| Formula | Symmetry | Case | Functional | Remark | Vacancy–solute binding energy, positive for attraction [eV] |
|---|---|---|---|---|---|
| NbB2 | P6/mmm | Ag migration by the vacancy mechanism, on Nb's site, paired with a vacancy of Nb | DFT (r2SCAN) | not checked against measurements; the ideal crystal is unstable in this method | 0.11 |
| ScAl | Pm-3m | potassium diffusion by exchange with a vacancy, Sc-site substitutional–vacancy pair, vacancy also on the Sc site | RPBE on r²SCAN geometries | not checked against measurements; may not be converged with the cell's size | 0.19 |
| MoP | P-6m2 | osmium diffusion by exchange with a vacancy, Mo-site substitutional–vacancy pair, vacancy also on the Mo site | DFT (r2SCAN) | not checked against measurements; a structure wasn't relaxed in its final electronic state | 0.23 |
| RuTi | Pm-3m | chromium diffusion by exchange with a vacancy, Ru-site substitutional–vacancy pair, vacancy also on the Ru site | RPBE on r²SCAN geometries | not checked against measurements | -0.09 |
| TaN | P-62m | nickel diffusion by exchange with a vacancy, Ta-site substitutional–vacancy pair, vacancy also on the Ta site | DFT (r2SCAN) | not checked against measurements; may not be converged with the cell's size | -0.25 |
| TaB2 | P6/mmm | sodium diffusion by exchange with a vacancy, Ta-site substitutional–vacancy pair, vacancy also on the Ta site | optB86b-vdW on r²SCAN geometries | not checked against measurements; a structure wasn't relaxed in its final electronic state | -0.01 |
| OsAl | Pm-3m | yttrium diffusion by exchange with a vacancy, Al-site substitutional–vacancy pair, vacancy also on the Al site | RPBE on r²SCAN geometries | not checked against measurements; in the lowest pair an atom of Os has filled the Al vacancy and left its own site empty | 0.66 |
| Ti5Si3 | P63/mcm | gallium diffusion by exchange with a vacancy, Ti-site substitutional–vacancy pair, vacancy also on the Ti site | optB86b-vdW on r²SCAN geometries | not checked against measurements | 0.29 |
| ZrN | Fm-3m | potassium diffusion by exchange with a vacancy, Zr-site substitutional–vacancy pair, vacancy also on the Zr site | PBEsol on r²SCAN geometries | not checked against measurements | 0.03 |
| RhAl | Pm-3m | platinum diffusion by exchange with a vacancy, Rh-site substitutional–vacancy pair, vacancy also on the Rh site | RPBE on r²SCAN geometries | not checked against measurements | 0.27 |
| Ti2AlN | P63/mmc | sodium diffusion by exchange with a vacancy, Al-site substitutional–vacancy pair, vacancy also on the Al site | DFT (r2SCAN) | not checked against measurements | 0.00 |
| NbN | P-6m2 | Ge migration by the vacancy mechanism, on N's site, paired with a vacancy of N | PBEsol on r²SCAN geometries | not checked against measurements; a structure wasn't relaxed in its final electronic state | 0.34 |
| PtAl2 | Fm-3m | Ti migration by the vacancy mechanism, on Al's site, paired with a vacancy of Al | PBEsol on r²SCAN geometries | not checked against measurements | 0.12 |
| Nb2N | P-31m | zinc diffusion by exchange with a vacancy, Nb-site substitutional–vacancy pair, vacancy also on the Nb site | RPBE on r²SCAN geometries | not checked against measurements | 0.15 |
| Ta2AlC | P63/mmc | zirconium diffusion by exchange with a vacancy, starting from an Zr_Al–V_Al pair, whose minimum-energy arrangement puts Zr on the Ta sublattice | RPBE on r²SCAN geometries | not checked against measurements; the host rearranges differently round the pair and the lone vacancy | 0.19 |
| NbC | Fm-3m | tin diffusion by exchange with a vacancy, C-site substitutional–vacancy pair, vacancy also on the C site | RPBE on r²SCAN geometries | not checked against measurements; the ideal crystal is unstable in this method | -0.02 |
| V2AlC | P63/mmc | rhenium diffusion by exchange with a vacancy, Al-site substitutional–vacancy pair, vacancy also on the Al site | RPBE on r²SCAN geometries | not checked against measurements | -0.06 |
| NiSi2 | Fm-3m | zinc diffusion by exchange with a vacancy, Si-site substitutional–vacancy pair, vacancy also on the Si site | optB86b-vdW on r²SCAN geometries | not checked against measurements | -0.18 |
| Mo2C | Pbcn | potassium diffusion by exchange with a vacancy, on the Mo site, paired with a V_Mo, axes a < c < b | optB86b-vdW on r²SCAN geometries | not checked against measurements | 2.44 |
| Ru2Al3 | I4/mmm | nickel diffusion by exchange with a vacancy, Ru-site substitutional–vacancy pair, vacancy also on the Ru site | RPBE on r²SCAN geometries | not checked against measurements | 0.21 |
| NbAl3 | I4/mmm | tin diffusion by exchange with a vacancy, Al-site substitutional–vacancy pair, vacancy also on the Al site | DFT (r2SCAN) | not checked against measurements | 0.43 |
| TiSi | Pnma | ruthenium diffusion by exchange with a vacancy, on the Ti site, paired with a V_Ti, axes b < c < a | PBEsol on r²SCAN geometries | not checked against measurements | 0.47 |
| Pd2Si | P-62m | molybdenum diffusion by exchange with a vacancy, Pd-site substitutional–vacancy pair, vacancy also on the Pd site | PBEsol on r²SCAN geometries | not checked against measurements | 0.20 |
| IrAl | Pm-3m | Ge migration by the vacancy mechanism, on Ir's site, paired with a vacancy of Ir | RPBE on r²SCAN geometries | not checked against measurements | 0.02 |
| AuAl2 | Fm-3m | Cd migration by the vacancy mechanism, on Al's site, paired with a vacancy of Al | PBEsol on r²SCAN geometries | not checked against measurements | 0.05 |
| RhSi | Pnma | copper diffusion by exchange with a vacancy, at a Si lattice site with a paired Si vacancy, cell axes ordered b < a < c | optB86b-vdW on r²SCAN geometries | not checked against measurements | 0.15 |
| ZrSi2 | Cmcm | vanadium diffusion by exchange with a vacancy, on Zr's site, paired with a Zr vacancy, axes c < a < b | optB86b-vdW on r²SCAN geometries | not checked against measurements | 0.32 |
| TiTaN2 | I41/amd | silicon diffusion by exchange with a vacancy, alloy with ordered site occupancy, diffusing atom at a N lattice site, forming a pair with a missing N atom | optB86b-vdW on r²SCAN geometries | not checked against measurements | 0.61 |
| VN | P-6m2 | gold diffusion by exchange with a vacancy, V-site substitutional–vacancy pair, vacancy also on the V site | optB86b-vdW on r²SCAN geometries | not checked against measurements; a structure wasn't relaxed in its final electronic state | 0.78 |
| TiAl3 | I4/mmm | antimony diffusion by exchange with a vacancy, Al-site substitutional–vacancy pair, vacancy also on the Al site | optB86b-vdW on r²SCAN geometries | not checked against measurements | 0.38 |
| V2N | P-31m | Zn migration by the vacancy mechanism, on V's site, paired with a vacancy of V | PBEsol on r²SCAN geometries | not checked against measurements; a structure wasn't relaxed in its final electronic state | 0.19 |
| Ti2N | P42/mnm | sodium diffusion by exchange with a vacancy, Ti-site substitutional–vacancy pair, vacancy also on the Ti site | DFT (r2SCAN) | not checked against measurements | 0.34 |